DFT results

- C15H13ClNO2PSe [P-1]: r2SCAN+rVV10 chlorine 3p occupation number per atom 5.1, chlorine 3p band centre (filled states only, valence band top at zero) -2.55 eV
- Sr2Cu4Sn3Ge [P-4m2]: r²SCAN ε″ (interband, 3 eV) 9.0, ε″ (interband, 5 eV) 6.4
- Mg5PdIn6 [Immm]: r²SCAN V_zz at the Pd nucleus -2.09 ×10²¹ V/m², quadrupole asymmetry parameter for palladium 0.05, Pd quadrupolar coupling constant C_Q (absolute value) 33.4 MHz, highest nuclear quadrupole resonance frequency of palladium 10.0 MHz
- Y4ZnGa3 [P4/mmm]: r²SCAN volume per atom 23 Å³ per atom
- ZrIrP [P2_1/m]: r²SCAN E_f -1.2 eV per atom
- KZnSnTe3 [P2_1/m]: r2SCAN+rVV10 average QTAIM charge of K 0.80 e, average QTAIM charge of Zn 0.56 e, average QTAIM charge of Sn 0.82 e, average QTAIM charge of Te -0.72 e
- YNi6P4 [P-6m2]: r²SCAN ε_1 at 633 nm 1.3, dielectric loss factor ε″ at 633 nm wavelength 14
- Na2TiSb2S6 [C2/m]: r²SCAN sulfur 3p band centre (filled states only, valence band top at zero) -3.32 eV
- Ba2Zn3Al [Fmmm]: r²SCAN density of states at the Fermi level 0.82 per eV per atom
- NbWMn4 [P-3m1]: r²SCAN average Bader volume of Nb 15.5 Å^3, average Bader volume of W 18.2 Å^3, average Bader volume of Mn 12.6 Å^3
- RbNbBr6 [F-43m]: r2SCAN+rVV10 average Bader volume of Rb 28.4 Å^3, average Bader volume of Nb 12.0 Å^3, average Bader volume of Br 37.2 Å^3
- Ti4NiRh [P4/mmm]: r²SCAN ε_1 at 633 nm 1.7, dielectric loss factor ε″ at 633 nm wavelength 30